formula & case & theory & imaginary frequency ν‡ (absolute value) [cm-1] & overall charge on the first reactant's atoms by Hirshfeld (stockholder) partitioning [e] \\
\hline
first-order saddle point on the gas-phase addition pathway from MoOF$_4$ + BH$_3$ to MoH(BH$_2$O)F$_4$ & spin multiplicity 1, reaction step 2/2 & ωB97X-D3(BJ) & 147 & -0.11 \\